First-principles data

## Ga6PAs3Sb2 in P-4m2, with the lattice vectors of In6PAs3Sb2
DFT (r2SCAN) results
mean distance to the nearest neighbour: 2.674 Å
mean distance from the Ga site to its 4 nearest neighbours: 2.698 Å

## FeAgNi in I4mm, on the lattice of FeRhNi
DFT-PBEsol results
mean distance to the nearest neighbour: 2.440 Å
mean distance from the Ag site to its 12 nearest neighbours: 2.620 Å

## InGa2P3 in I-4m2, (001)-plane biaxial strain: +2.4%, cell clamped out of plane
DFT (r2SCAN) results
mean distance to the nearest neighbour: 2.441 Å
shortest distance from In to its first shell of neighbours: 2.557 Å
longest distance from In to its first shell of neighbours: 2.557 Å

## La4RuCu in Cmmm, with the lattice vectors of La4RuIr
DFT (r2SCAN) results
mean distance to the nearest neighbour: 2.818 Å
mean distance from the Cu site to its 6 nearest neighbours: 2.946 Å

## Pb5SnS6 in P-3m1, with the lattice vectors of Pb5SnSe6
hybrid DFT (HSE06) results
mean distance to the nearest neighbour: 3.068 Å
mean distance from the S site to its 6 nearest neighbours: 3.074 Å

## RhCu in R-3m, on the lattice of PtCu
DFT (r2SCAN) results
mean distance to the nearest neighbour: 2.640 Å
mean distance from the Rh site to its 12 nearest neighbours: 2.681 Å

## CaYTiPt2 in I-4m2, with the lattice vectors of CaScTiPt2
DFT (r2SCAN) results
mean distance to the nearest neighbour: 2.746 Å
mean distance from the Y site to its 4 nearest neighbours: 2.643 Å

## TiMo3S2Se6 in P3m1, (0001)-plane biaxial strain: -4.5%, cell clamped out of plane
r2SCAN+D3(BJ) results
mean distance to the nearest neighbour: 2.458 Å
shortest distance from Ti to its first shell of neighbours: 2.484 Å
longest distance from Ti to its first shell of neighbours: 2.490 Å

## HfHgSe2 in P3m1, with the lattice vectors of HfHgS2
DFT (r2SCAN) results
mean distance to the nearest neighbour: 2.813 Å
mean distance from the Se site to its 3 nearest neighbours: 2.636 Å

## Rb2ZnCl4 in I4/mmm, with the lattice vectors of Rb2CdCl4
DFT (r2SCAN) results
mean distance to the nearest neighbour: 2.731 Å
mean distance from the Zn site to its 6 nearest neighbours: 2.528 Å

## NaAlS2 in C2/c, on the lattice of InAlS2
DFT (r2SCAN) results
mean distance to the nearest neighbour: 2.389 Å
mean distance from the Na site to its 6 nearest neighbours: 3.096 Å

## diamond (C), (110)-plane biaxial strain: +2.4%, cell clamped out of plane
DFT (r2SCAN) results
mean distance to the nearest neighbour: 1.555 Å
shortest distance from C to its first shell of neighbours: 1.555 Å
longest distance from C to its first shell of neighbours: 1.580 Å

## A15 V3Ir in Pm-3n, (111)-plane biaxial strain: +3.6%, cell clamped out of plane
DFT (r2SCAN) results
mean distance to the nearest neighbour: 2.501 Å
shortest distance from V to its first shell of neighbours: 2.435 Å
longest distance from V to its first shell of neighbours: 3.014 Å

## BiGaO3 in Cm, (001)-plane biaxial strain: +2%, cell clamped out of plane
hybrid DFT (HSE06) results
mean distance to the nearest neighbour: 1.955 Å
shortest distance from Ga to its first shell of neighbours: 1.828 Å
longest distance from Ga to its first shell of neighbours: 2.032 Å

## Cs5F4Cl in C2/m, under +1.12% shear between [100] and [010]
DFT (r2SCAN) results
mean distance to the nearest neighbour: 3.005 Å
shortest distance from F to its first shell of neighbours: 2.932 Å
longest distance from F to its first shell of neighbours: 3.345 Å

## BaGeAs2O8 in C2/m, ε_biax = -3% in the (001) plane
DFT (r2SCAN) results
remark: doubtful: two programs disagree under PBEsol
mean distance to the nearest neighbour: 1.778 Å

## rock salt ZrN in Fm-3m, under +6.75% shear between [001] and [110]
DFT (r2SCAN) results
mean distance to the nearest neighbour: 2.294 Å
shortest distance from N to its first shell of neighbours: 2.294 Å
longest distance from N to its first shell of neighbours: 2.294 Å

## In2YSi2 in I4/mmm, with the lattice vectors of Mg2YSi2
DFT (r2SCAN) results
mean distance to the nearest neighbour: 2.604 Å
mean distance from the In site to its 8 nearest neighbours: 2.853 Å

## Mo2N in P-31m, on the lattice of Nb2N
DFT (r2SCAN) results
mean distance to the nearest neighbour: 2.134 Å
mean distance from the Mo site to its 3 nearest neighbours: 2.156 Å

## MnFe2Ni in I4/mmm, (001)-plane biaxial strain: +2%, cell clamped out of plane
DFT-PBEsol results
remark: doubtful
mean distance to the nearest neighbour: 2.492 Å
shortest distance from Fe to its first shell of neighbours: 2.492 Å
longest distance from Fe to its first shell of neighbours: 2.510 Å

## GeSi6C in R3m, +2.4% [1-100] uniaxial strain, lateral dimensions fixed
DFT (r2SCAN) results
mean distance to the nearest neighbour: 2.204 Å
shortest distance from C to its first shell of neighbours: 1.902 Å
longest distance from C to its first shell of neighbours: 1.902 Å

## NiS2 in P-3m1, with the lattice vectors of NiSe2
r2SCAN+rVV10 results
mean distance to the nearest neighbour: 2.322 Å
mean distance from the S site to its 3 nearest neighbours: 2.322 Å

## Cu2CdTiS4 in I-42m, -1.5% [100] uniaxial strain, lateral dimensions fixed
DFT (r2SCAN) results
mean distance to the nearest neighbour: 2.315 Å
shortest distance from Ti to its first shell of neighbours: 2.284 Å
longest distance from Ti to its first shell of neighbours: 2.284 Å

## LaRh2B2C in I4/mmm, with the lattice vectors of LaRh2B2N
DFT (r2SCAN) results
mean distance to the nearest neighbour: 1.930 Å
mean distance from the C site to its 2 nearest neighbours: 1.479 Å